Computed values

the N adatom on Cl-precovered, Si-terminated NbSi2(10-12) (3.9 Cl/nm²) (supercell area of 1.53 nm²) was studied in r2SCAN+rVV10//rev-vdW-DF2 (remark: the same calculation in rev-vdW-DF2 missed its lab check on clean surfaces), where its E_form using NH3 gas and H2 gas as references equals -0.49 eV.
Within DD-PBE0, substitutional F on the O site in amorphous Ga-Zn-O (Ga:Zn = 2:1) (in place of an O atom that was bonded to Ga at 1.81 and 1.88 Å and Zn at 1.99 Å, Fermi level at the bottom of the conduction band, with 1/2 F2 and 1/2 O2 as references) (remark: a learned potential made the glass; not checked against measurements; one site in one model; includes a lasting rearrangement of the glass) is found to have a formation energy in charge state +1 of 0.49 eV.
Within DFT (r2SCAN), a-In-Ga-Zn-O (In:Ga:Zn = 2:1:1) containing an Cl_i defect (where at net charge -1 it sits as a chloride ion forming a 2.30 Å Cl–Zn bond plus 2.74 Å and 2.85 Å Cl–In bonds, electron chemical potential at the CBM, referred to (1/2)Cl2) (remark: a learned potential made the glass; not checked against measurements; one site in one model; includes a lasting rearrangement of the glass) is found to have a formation energy in charge state -1 of -1.61 eV.
a silicon vacancy near the interface of HfO2/SiO2 on the (001) surface of Si (interface 1, SiO2 against the upper (001) face of Si, 4.4 Å into the Si, site bonded to 4 Si, Fermi level set to the Si valence-band maximum, relative to Si) was studied in hybrid DFT (HSE06) (remark: one site in one model; the defect moves or rebonds away from this site; not checked against measurements), where its defect formation energy in charge state -2 equals 5.67 eV.